Calculated properties

wurtzite AlN with Gd on 8.33% of the cation sites, (0001) film at +1% biaxial strain, one quasi-random Al44Gd4N48 cell
functional: LDA
remark: not checked against measurements
κ$_⊥$ (static, perpendicular to c, fixed strain): 9.05
static k value along c at fixed strain: 11.02